Calculated properties

| formula | system | functional | remark | result |
|---|---|---|---|---|
| an N vacancy near the interface of Si3N4 on GaN(1-100) | 2.5 Å into the amorphous Si3N4 from interface 2, at a site bonded to 3 Si | HSE06 | one site in one model; not converged with the cell's size; this method missed its lab check | Fermi level position above the GaN VBM where the stable charge state changes between +3 and +1 1.15 eV; thermodynamic transition level (+3/+1), energy below the conduction band edge of GaN 2.06 eV; (+3/+1) charge transition level above the a-Si3N4 VBM 0.18 eV; conduction band minimum of amorphous Si3N4 minus the (+3/+1) charge transition level 4.26 eV |
| near-interface H_i at the GaN(0001)/Al2SiO5 interface | interface 2: amorphous Al2SiO5 on the (000-1) N-terminated face of GaN, site 2.3 Å into the Al2SiO5, bonded to 2 O at q = +1, to 1 Al at q = -1 | HISS | one site in one model; a metastable level in HSE06; the H stays a proton, with its electrons on the stack's own atoms; the same calculation in HSE06 missed its lab check | Fermi level position above the GaN VBM where the stable charge state changes between 0 and -1 1.37 eV |